WTe2 (Pmn21) by r2SCAN+rVV10 => net spin moment 0.00 Bohr magnetons per atom